Computed values

## GaAl3N4 in Cm, Si substituting for Ga (site 1 of 2), 1 in 4
LAK results
remark: doubtful: it includes the strain energy of another functional's geometry
ΔE_sub: 2.00 eV

## famatinite (Cu₃SbS₄), W substituting for Sb, 1 in 4
PET-OMat-S (machine-learned potential) results
ΔE_sub: -0.65 eV

## HfTaC₂ in R-3m, #166, Zr substituting for Hf, 1 in 7
MACE-MPA-0 (machine-learned potential) results
ΔE_sub: 0.31 eV

## CdSnSb₂ in R3m, #160, Ga substituting for Cd, 1 in 7
MACE-MPA-0 (machine-learned potential) results
ΔE_sub: -0.20 eV

## Al8As7Sb in C2, Sn substituting for Al (site 2 of 4), 1 in 16
PET-OMat-S (machine-learned potential) results
ΔE_sub: 1.07 eV

## rocksalt tin selenide in Fm-3m, #225, Ag substituting for Sn, 1 in 16
r²SCAN results
remark: doubtful: it includes the strain energy of another functional's geometry
ΔE_sub: 0.38 eV

## Sn₂HfGeN₄ in Cm, #8, Sb substituting for Ge, 1 in 4
LDA results
remark: doubtful: it includes the strain energy of another functional's geometry
ΔE_sub: 2.75 eV

## Mg₃ZnO₄ in Pm-3m, #221, Li substituting for Zn, 1 in 8
PBEsol results
ΔE_sub: -0.37 eV

## MoRuAl₄ in Cmmm, #65, In substituting for Al (next to 9 Al, 2 Mo and 3 Ru), 1 in 24
RPBE results
remark: doubtful: it includes the strain energy of another functional's geometry
ΔE_sub: 1.36 eV

## hexagonal hafnium diboride, N substituting for B, under +1.6% of biaxial strain in the (0001) plane, 1 in 16
PBE results
remark: doubtful: it includes the strain energy of another functional's geometry
ΔE_sub: 3.65 eV

## Ca₃VCAs₂ in P-6m2, #187, Sb substituting for vanadium, 1 in 4
PBEsol results
ΔE_sub: -1.24 eV

## La in I4/mmm, Y substituting for La, 1 in 36
r²SCAN results
ΔE_sub: 0.03 eV

## Ga₅AlAs₄Sb₂ in P1, #1, Cd substituting for Ga (site 3 of 5), 1 in 10
PET-OMat-S+D3(BJ) (machine-learned potential) results
ΔE_sub: 1.04 eV

## Hf2Sn2S7Te in Cm, Sb substituting for Hf, 1 in 4
PBEsol results
ΔE_sub: 3.79 eV

## lithium chromium oxide (LiCrO₂) in C2/m, #12, F substituting for O, 1 in 16
PBE results
ΔE_sub: 1.01 eV

## R8 germanium in R-3, #148, Ga substitutional (site 2 of 2), 1 in 32
PBE results
ΔE_sub: 0.08 eV

## Sc₂InN₃ in P-3m1, #164, Al substituting for In, 1 in 6
SevenNet-l3i5 (machine-learned potential) results
ΔE_sub: -2.31 eV

## HZO (HfZrO₄) in Pc, #7, Y substituting for Zr, 1 in 4
r²SCAN results
remark: doubtful: it includes the strain energy of another functional's geometry
ΔE_sub: 2.69 eV

## WNbS2Se2 in P3m1, N substituting for Se (next to 3 Nb), 1 in 8
PET-OMAD-S (machine-learned potential) results
remark: doubtful: it includes the strain energy of another functional's geometry
ΔE_sub: 0.62 eV

## copper cobalt sulfide (CuCo₂S₄) in I4₁/amd, #141, Ga substituting for Cu, 1 in 4
PET-MAD-S 1.6 (machine-learned potential) results
ΔE_sub: -0.85 eV

## LiAuS in Fddd, #70, Cd substituting for Li, 1 in 8
r2SCAN+D4 results
ΔE_sub: 2.81 eV

## Au₂Cu in P-3m1, #164, In substituting for Au, 1 in 18
AM05 results
remark: doubtful: it includes the strain energy of another functional's geometry
ΔE_sub: -0.28 eV

## MoSi2-type Ti₂Zn, Cd substituting for Zn, 1 in 9
PET-OMat-S (machine-learned potential) results
ΔE_sub: 0.60 eV

## Ta₆In₅ in P6₃/mmc, #194, Pb substituting for In (next to 9 Ta), 1 in 20
r2SCAN+rVV10 results
remark: doubtful: it includes the strain energy of another functional's geometry
ΔE_sub: 0.64 eV

## rock-salt SrO in Fm-3m, P substituting for O, 1 in 16
MACE-MPA-0 (machine-learned potential) results
ΔE_sub: 6.26 eV

## tetragonal tungsten trioxide in P4/ncc, #130, Ta substituting for W, 1 in 8
PET-OMAD-S (machine-learned potential) results
ΔE_sub: -0.90 eV

## α-Si3N4 in P31c, Bi substituting for Si (site 2 of 2), 1 in 12
SCAN results
remark: doubtful: it includes the strain energy of another functional's geometry
ΔE_sub: 8.82 eV

## Ti₂SiGe in P2/m, #10, Ga substituting for Ge, under +1.5% of biaxial strain in the (001) plane (on the ordered crystal's own axes), 1 in 6
PET-OMAD-S (machine-learned potential) results
ΔE_sub: 0.01 eV

## InCu₃O₂ in R-3m, #166, Cl substituting for O, 1 in 8
SevenNet-0 (machine-learned potential) results
ΔE_sub: 1.52 eV

## In3Ga2 in I4/mmm, Mg substituting for In (12-fold site), 1 in 15
LDA results
remark: doubtful: it includes the strain energy of another functional's geometry
ΔE_sub: -0.20 eV

## In₂AlGaAs₃Sb in Pm, #6, Hg substituting for Al, 1 in 4
r2SCAN+rVV10 results
remark: doubtful: it includes the strain energy of another functional's geometry
ΔE_sub: 1.42 eV

## LiNbO3-type magnesium metasilicate, F substituting for O, 1 in 24
PBE results
ΔE_sub: 2.50 eV